| crystal | space group | theory | optical reflectivity R at 450 nm [%] | optical reflectivity R at 550 nm [%] | optical reflectivity R at 633 nm [%] | optical reflectivity R at 650 nm [%] |
|---|---|---|---|---|---|---|
| ScNi5Sb | P4/mmm | r2SCAN | 57 | 62 | 68 | 68 |
| yttrium gallium silicide Y₂GaSi₂ | P4/mbm, tetragonal | r2SCAN | 51 | 56 | 54 | 54 |
| intermetallic HfTa₂Nb₂ | R3̄m, rhombohedral | r2SCAN | 45 | 43 | 60 | 65 |
| hafnium zirconium nitride HfZr₂N₃ | P3̄m1, trigonal | r2SCAN | 82 | 92 | 94 | 95 |
| La2Ag4Zn5 | Fmmm | r2SCAN | 53 | 59 | 59 | 60 |
| intermetallic ScPdAl | P6̄2m, hexagonal | r2SCAN | 53 | 61 | 60 | 58 |
| intermetallic Hf₂Nb₂Au | I4/mmm, tetragonal | r2SCAN | 55 | 58 | 57 | 56 |
| vanadium nickel arsenide VNiAs₂ | Pnma, orthorhombic | r2SCAN | 47 | 49 | 51 | 51 |
| intermetallic La₃Zn₂Al₉ | Immm, orthorhombic | r2SCAN | 63 | 62 | 62 | 62 |
| La₈Ge₃SbTe₄ | R3̄m, rhombohedral | r2SCAN+rVV10 | 34 | 33 | 31 | 31 |
| intermetallic Li₃ZnGa | P2₁/m, monoclinic | r2SCAN | 42 | 43 | 45 | 48 |
| tantalum vanadium carbide Ta₂V₃C₄ | C2/m, monoclinic | r2SCAN | 48 | 49 | 53 | 53 |
| Zr₃PdPt₂InAl₂ | Amm2, orthorhombic | r2SCAN | 51 | 57 | 59 | 58 |
| nickel rhodium telluride Ni₃RhTe₈ | C2/m, monoclinic | r2SCAN+rVV10 | 57 | 63 | 64 | 64 |
| intermetallic Ti₄Ni₅Cu | P4/mmm, tetragonal | r2SCAN | 52 | 46 | 44 | 44 |
| BaAg2Zn | R3m | r2SCAN | 57 | 64 | 66 | 66 |